Calculated properties

1. Mg3ZnO4 (Pm-3m): DFT (PBEsol) K_0 168 GPa
2. Ti2NP (No. 166): PET-OMat-S (machine-learned potential) K_0 191 GPa
3. Al2YLaO6 (No. 123): MACE-MPA-0 (machine-learned potential) K_0 194 GPa
4. AlInO3 (No. 167): DFT (PBEsol) K_0 197 GPa
5. α-MnS (Fm-3m): MACE-MPA-0 (machine-learned potential) (remark: not the ground state) K_0 54 GPa [experiment: bulk modulus = 72 GPa]
6. TaNbN2 (P3m1): MACE-MPA-0 (machine-learned potential) K_0 227 GPa
7. TaSiC2 (R3m), on the lattice of TiSiC2: DFT (r2SCAN) K_0 252 GPa
8. arsenic (As) (No. 221): DFT (LDA) K_0 89 GPa [experiment: As (R-3m): bulk modulus = 63.1 GPa (298 K)]